Computed values

HSE06 predicts that PbWO4 (P213) has a computed E_gap of 5.79 eV. When PbWO4 (scheelite, I41/a) is measured, the band gap is 3.9 eV.
r²SCAN predicts that an interstitial hydrogen atom (H(i)) in Nb7MoCo8Sn8 (#216) (remark: in a cell of 24 atoms) has a binding energy E_b of one inserted H atom of -0.78 eV and a lattice volume expansion due to a single hydrogen interstitial of 3.3 Å³.
r²SCAN predicts that Hf2Zr4Pb2SnC4 (#187) has a total magnetic moment per atom of 0.00 μB per atom.
r²SCAN predicts that TiW4C5(20-21) surface (#194) has a surface energy γ of 3.56 J/m^2.
r2SCAN+rVV10 gives Dy2NF2 (#164) a modulus of elasticity in shear of 72 GPa and a Young's modulus of 183 GPa.
r2SCAN+rVV10 gives Cd4AlCrO(BF4)4F11 (#1) a cell volume per atom of 11.7 Å³/atom.
GGA-PBEsol gives K3Sc7Zr3S15 (#8) a total magnetic moment per atom of 0.00 μB per atom.
LDA gives MAB phase Mo2AlB2(041) surface a surface energy γ of 2.77 J/m^2.